With r2SCAN meta-GGA, we obtain for the tetragonal Rh5CrMg2B2 (1 1 0) surface in P4/mbm (top layer half a plane of Cr, then MgRh2) a vacuum work function of 4.21 eV.

Calculations on the orthorhombic Sn3In3Mg2 (1 1 2) surface in Pmmm (top layer Sn3In3Mg2, then Sn3In3Mg2) with r2SCAN meta-GGA yield a vacuum work function of 3.96 eV.

With r2SCAN meta-GGA, we obtain for the (110) surface of Mg2Ir5AlB2 in P4/mbm (ending in half a plane of Al over MgIr2) a vacuum work function of 4.35 eV.

Calculations on the tetragonal Mn5Si2 (0 0 1) surface in P41212 (top layer Si (out of MnSi), then 2 Mn, MnSi, MnSi, 2 Mn, MnSi and 2 Mn) with r2SCAN meta-GGA yield a vacuum work function of 4.43 eV.

Calculations on the cubic GaHfNi2 (1 1 1) surface in Fm-3m (top layer Ni, then Ga) with r2SCAN meta-GGA yield a vacuum work function of 4.19 eV.

Calculations on the (001) surface of Ti3O5 in C2/m (ending in TiO over O) with r2SCAN meta-GGA yield a vacuum work function of 2.43 eV.

With r2SCAN meta-GGA, we obtain for the (001) surface of LaCoC2 in Cc (ending in La over C) a vacuum work function of 2.41 eV.

With r2SCAN meta-GGA, we obtain for the hexagonal Zn5La (10-11) surface in P6/mmm (top layer half a plane of Zn, then LaZn2) a vacuum work function of 3.49 eV.

With r2SCAN meta-GGA, we obtain for the G-phase Al16Co7Ti6 (1 1 0) surface (top layer Ti2Co3Al8, then 2 Al) a vacuum work function of 4.49 eV.

With r2SCAN meta-GGA, we obtain for the (011) surface of Sc3Ir4Al in Pmmm (ending in ScIr over IrAl) a vacuum work function of 3.32 eV.

Calculations on the tetragonal AlFe2Ge (1 0 0) surface in P4/mmm (top layer FeGe, then FeAl) with r2SCAN meta-GGA yield a vacuum work function of 4.45 eV.

With r2SCAN meta-GGA, we obtain for the orthorhombic SnNi2Ho6 (1 0 1) surface in Immm (top layer Sn, then HoNi) a vacuum work function of 3.99 eV.

Calculations on the (011) surface of Ca2MgNi2 in Immm (ending in Mg over CaNi) with r2SCAN meta-GGA yield a vacuum work function of 3.28 eV.

With r2SCAN meta-GGA, we obtain for the hexagonal InPdHo (11-20) surface in P-62m (top layer In, then 2 Ho) a vacuum work function of 3.45 eV.

With r2SCAN meta-GGA, we obtain for the (0001) surface of MnCo3Al2 in P-3m1 (ending in half a plane of Co over Al, Co and Mn) a vacuum work function of 4.30 eV.

Calculations on the monoclinic Ge2SbTe4 (1 0 0) surface in C2/m (top layer half a plane of Sb, then 2 Te) with r2SCAN+rVV10 yield a vacuum work function of 4.52 eV.

With r2SCAN meta-GGA, we obtain for the (001) surface of BiMnO3 in C2/c (ending in O over Mn) a vacuum work function of 5.50 eV.

With r2SCAN meta-GGA, we obtain for the tetragonal FeLaGe3 (1 0 1) surface in I4mm (top layer Ge, then Ge and Fe) a vacuum work function of 4.86 eV.

With r2SCAN meta-GGA, we obtain for the hexagonal Mn5Si3 (10-11) surface in P63/mcm (top layer MnSi, then MnSi and MnSi) a vacuum work function of 4.37 eV.

Calculations on the (10-10) surface of HgGeTe in P3m1 (ending in half a plane of Ge over Hg) with r2SCAN+rVV10 yield a vacuum work function of 4.23 eV.

Calculations on the rhombohedral In3ZnRh3 (01-12) surface in R-3m (top layer Rh2In2, then RhZnIn) with r2SCAN meta-GGA yield a vacuum work function of 4.41 eV.

Calculations on the (10-11) surface of NdCo12B6 in R-3m (ending in half a plane of Nd over 2 Co) with r2SCAN meta-GGA yield a vacuum work function of 3.82 eV.

With r2SCAN meta-GGA, we obtain for the (001) surface of LaZn2Al2 in I4/mmm (ending in La over Zn) a vacuum work function of 2.48 eV.

With r2SCAN meta-GGA, we obtain for the orthorhombic PtPu (0 1 0) surface in Cmcm (top layer Pu, then Pt) a vacuum work function of 2.66 eV.